Calculated properties

## (0001)-oriented wurtzite-phase ZnO, surface-hydroxylated to 5.6 bridging OH groups/nm², surface O atom (bonded to H and 2 Zn; accepting an H bond from O; 0.2 Å above the adsorbate-free surface's top heavy atom) beside the adsorbed product of the step O-H* + GaMe3 → O-GaMe2* + CH4, surface coverage 0.92 nm⁻²
r²SCAN on r²SCAN+rVV10 geometries results
remark: the slab has an unscreened polarization field; the product may have lower forms
ground-state Bader charge of O: -1.29 e
q$_{Bader}$(O) with the core hole (hole charge included): -0.80 e

## α-cristobalite SiO$_2$(101) with 4.9 Q³ silanols/nm², surface O atom (bonded to H and Si, and to Zr of the adsorbate; level with the adsorbate-free surface's top heavy atom) beside the adsorbed product of the step O-Zr(NMe2)3* → O-ZrH(NMe2)2* + MeN=CH2 (earlier: Zr(NMe2)4 binds at O-H and loses NMe2 as HNMe2), surface coverage 0.61 nm⁻²
r²SCAN on r²SCAN+rVV10 geometries results
remark: the product may have lower forms
ground-state Bader charge of O: -1.54 e
q$_{Bader}$(O) with the core hole (hole charge included): -0.93 e

## clean (110) surface of tungsten, O atom (in C5MoO5; bonded to C; one of 3 alike) of the adsorbed product of the step Mo(CO)6 → Mo(CO)5* + CO*, surface coverage 0.88 nm⁻²
r²SCAN on r²SCAN+rVV10 geometries results
remark: the product may have lower forms
ground-state Bader charge of O: -1.13 e
range of initial-state O 1s core-level shifts among like atoms (max − min): 0.31 eV

## ($\bar{1}$11)-oriented monoclinic HfO$_2$ after surface hydroxylation (2.3 × 10¹⁴ terminal and 2.3 × 10¹⁴ bridging OH groups/cm²), O atom (in C13H17HfO; bonded to C and Hf, and to Hf of the surface) of the adsorbed product of the step O-H* + Hf(MeCp)2Me(OMe) → O-Hf(MeCp)2(OMe)* + CH4, surface coverage 0.76 nm⁻²
r²SCAN on r²SCAN+rVV10 geometries results
remark: the product may have lower forms
ground-state Bader charge of O: -1.23 e
q$_{Bader}$(O) with the core hole (hole charge included): -0.73 e
change in adsorbate Bader electron population from the ground state to the core-hole state (overestimates electron transfer): 0.18

## hydroxyl-covered (0001) face of alpha-Al$_2$O$_3$ bearing 15.3 bridged OH groups per square nanometre, surface O atom (bonded to 2 Al, and to Zr of the adsorbate; accepting an H bond from O; level with the adsorbate-free surface's top heavy atom) beside the adsorbed product of the step O-H* + ZrCp(NMe2)3 → O-Zr(C5H5)(NMe2)2* + HNMe2, surface coverage 0.73 nm⁻²
r²SCAN on r²SCAN+rVV10 geometries results
remark: the product may have lower forms
ground-state Bader charge of O: -1.50 e
q$_{Bader}$(O) with the core hole (hole charge included): -0.89 e

## clean (111) facet of bixbyite-structured Y$_2$O$_3$, surface O atom (bonded to 3 Y, and to Mo of the adsorbate; 0.1 Å below the adsorbate-free surface's top heavy atom; one of 2 alike) beside reacted MoO2Cl2 (split into ClMoO2 (on O and Y) and Cl (on Y)), surface coverage 0.52 nm⁻²
r²SCAN on r²SCAN+rVV10 geometries results
remark: other products may be lower
ground-state Bader charge of O: -1.33 e
q$_{Bader}$(O) with the core hole (hole charge included): -0.83 e
range of initial-state O 1s core-level shifts among like atoms (max − min): 0.21 eV

## HfZrO4 [Pc], interstitial N, polar orthorhombic phase, Hf and Zr in alternate (001) planes, charge +1
r2SCAN results
mean Bader charge per atom for 3 O atoms lying 2.9 Å from the defect center: -1.34 e
Bader atomic charge at a single O site (distance to defect centre: 3.0 Å): -1.35 e
Bader atomic charge at a single Hf site (distance to defect centre: 3.1 Å): 2.66 e
mean Bader charge per atom for 2 Zr atoms lying 3.2 Å from the defect center: 2.66 e
Bader atomic charge at a single O site (distance to defect centre: 3.3 Å): -1.31 e
Bader atomic charge at a single O site (distance to defect centre: 3.4 Å): -1.33 e

## Si2N2O [Cmc21], interstitial H next to interstitial H, charge 0
r2SCAN results
mean Bader charge per atom for 2 O atoms lying 2.4 Å from the defect center: -1.64 e
mean Bader charge per atom for 2 N atoms lying 2.6 Å from the defect center: -2.31 e
mean Bader charge per atom for 2 Si atoms lying 2.9 Å from the defect center: 3.13 e
Bader atomic charge at a single O site (distance to defect centre: 2.9 Å): -1.64 e
mean Bader charge per atom for 2 N atoms lying 2.9 Å from the defect center: -2.31 e
mean Bader charge per atom for 2 N atoms lying 3.0 Å from the defect center: -2.31 e

## cubic CoAl [Pm$\bar{3}$m], migration of the oxygen interstitial, highest saddle point along the three-dimensional migration path, O adjacent to 2 Al and 4 Co
r2SCAN results
remark: run without spin, though r2SCAN would give the crystal moments
Bader charge on O: -1.52 e
QTAIM atomic basin volume of O: 8.9 Å3

## clean MgO(100), surface O atom (bonded to 4 Mg, and to Zr of the adsorbate; 0.5 Å above the adsorbate-free surface's top heavy atom) beside intact adsorbed ZrCl4, surface coverage 0.71 nm⁻²
r²SCAN on r²SCAN+rVV10 geometries results
remark: a bond of the surface opens
ground-state Bader charge of O: -1.43 e
q$_{Bader}$(O) with the core hole (hole charge included): -0.87 e

## amorphous InGaZnO$_4$ with 6.9 OH groups/nm², surface O atom (bonded to 2 H and 2 Zn; donating an H bond to F, donating an H bond to O; 0.1 Å below the adsorbate-free surface's top heavy atom) beside intact adsorbed MoF6, surface coverage 0.86 nm⁻²
r²SCAN on r²SCAN+rVV10 geometries results
remark: one small patch, and a learned potential made the glass; the surface is metastable, as it has a lower form; at best metastable, as a reacted form is lower; a bond of the surface opens
ground-state Bader charge of O: -1.35 e
q$_{Bader}$(O) with the core hole (hole charge included): -1.09 e

## monoclinic ZrO$_2$ [P2$_1$/c], point defect N$_{i}$, net charge +3 e
r2SCAN results
mean Bader charge per atom for 2 O atoms lying 1.3 Å from the defect center: -0.74 e
Bader atomic charge at a single O site (distance to defect centre: 2.4 Å): -1.32 e
Bader atomic charge at a single Zr site (distance to defect centre: 2.5 Å): 2.67 e
mean Bader charge per atom for 2 O atoms lying 2.5 Å from the defect center: -1.28 e
Bader atomic charge at a single Zr site (distance to defect centre: 2.7 Å): 2.60 e
Bader atomic charge at a single O site (distance to defect centre: 2.7 Å): -1.36 e

## bare Si(100), with buckled dimers (p(2×2)), O atom (in C5H7O; bonded to C, and to Si of the surface) of reacted acetylacetone (enol) (split into C5H7O (on Si) and OH (on Si)), coverage 0.85 per nm²
r²SCAN on r²SCAN+rVV10 geometries results
remark: other products may be lower
ground-state Bader charge of O: -1.39 e

## β-Ga$_2$O$_3$, point defect Na$_{Ga}$, charge -2, on the Ga site with 6 O at 1.94 to 2.07 Å, atom: O with 2 Ga at 1.78 Å and 1 Na at 2.11 Å, 2.1 Å from the defect
r2SCAN results
ground-state Bader charge of O: -1.30 e
Δq$_{Bader}$(O) relative to the pristine bulk: 0.00 e

## a-HfO$_2$/a-SiO$_2$ capacitor with TiN(001) top and bottom electrodes and an extra 1.7 O atoms per nm², added O atom (bonded to 1 Ti at 2.02 Å and 2 Hf at 2.08 to 2.09 Å; 2.0 Å into the amorphous HfO2 from the electrode's outer plane) at interstitial O (2.0 Å into the amorphous HfO2 from the electrode's outer plane) in a stack
r2SCAN results
remark: one small model of the interface; includes a wider rearrangement of the stack; atoms move off their sites
ground-state Bader charge of O: -1.34 e
number of screening electrons drawn onto the core-hole atom in states within roughly 1 eV of the Fermi energy: -0.01

## cubic Sc$_2$O$_3$, N$_{O}$-Vac$_{O}$ complex, net charge +1 e
r2SCAN results
Bader atomic charge at a single O site (distance to defect centre: 4.7 Å): -1.35 e
Bader atomic charge at a single O site (distance to defect centre: 4.8 Å): -1.36 e
Bader atomic charge at a single O site (distance to defect centre: 5.4 Å): -1.36 e